Computed values

| compound | symmetry | functional | remark | result |
|---|---|---|---|---|
| LiCuMnCl4 | Imma | r2SCAN+U+rVV10 | - | elongation of the equilibrium shape 1.1; flatness of the equilibrium shape 1.26; share of the equilibrium shape on its main form of face 41 %; mean surface energy of the equilibrium shape 0.35 J/m²; formation energy of a 5 nm particle -1.391 eV per atom; sphericity of the equilibrium shape 0.91 |
| Ca7YCo2O12 | R3, No. 146 | r2SCAN+U | - | energy of formation -2.81 eV per atom |
| Ni5(TeO3)4Br2 | C2/c, No. 15 | r2SCAN+U+rVV10 | - | bulk modulus 48 GPa |
| K2La2Ti3O10 | I4/mmm | r2SCAN | - | volume 13.2 Å³ per atom |
| ZrMoO4 | P2/c, No. 13 | r2SCAN+rVV10 | - | shear modulus 67 GPa; Young's modulus 181 GPa |
| Y2HgTl | Fm-3m, No. 225 | r2SCAN | the magnetic order is undecided | net moment 0.15 μB per atom |
| Ca8Al8O19 | Cm, No. 8 | HSE06 | - | energy of formation -3.03 eV per atom |
| SbAsSe3 | Pnma, No. 62 | r2SCAN+D3 | - | barrier to sliding 8.47 meV/Å²; barrier to sliding, at the harder gap if there are two 8.47 meV/Å² |